Relaxed structures from a DFT study of the gas-phase protolysis Ga(CH3)3 + CH3SH → Ga(CH3S)(CH3)2 + CH4

They can include metastable forms and fragments. Learned potentials proposed many of the starting structures.

A free molecule (3 C, 1 Ga, 9 H and 1 S atoms, singlet), relaxed in ωB97X-D3(BJ):
14
pbc="F F F"
Ga 0.089 -0.51 0.435
C -1.526 0.605 0.407
H -1.272 1.651 0.645
H -1.982 0.605 -0.597
H -2.279 0.26 1.131
C 0.459 -2.01 1.641
H 0.423 -1.675 2.691
H 1.446 -2.457 1.452
H -0.307 -2.793 1.524
C 0.926 1.369 -1.926
H 0.679 2.197 -1.249
H 0.021 1.066 -2.47
H 1.668 1.723 -2.655
S 1.656 -0.031 -1.028

The reactants' complex (4 C, 1 Ga, 13 H and 1 S atoms, singlet), relaxed in ωB97X-D3(BJ):
19
pbc="F F F"
Ga -0.186 0.097 -0.796
C 0.371 -1.811 -0.862
H 1.28 -2.012 -0.272
H 0.596 -2.095 -1.904
H -0.425 -2.488 -0.512
C -1.907 0.621 -1.63
H -2.698 -0.125 -1.45
H -2.267 1.595 -1.26
H -1.789 0.715 -2.723
C 1.227 1.486 -0.611
H 1.704 1.66 -1.591
H 0.816 2.453 -0.278
H 2.034 1.198 0.084
C 0.529 -0.568 2.445
H 0.506 -0.398 3.529
H 0.54 -1.648 2.246
H 1.419 -0.114 1.995
S -0.971 0.064 1.669
H -0.78 1.369 1.921
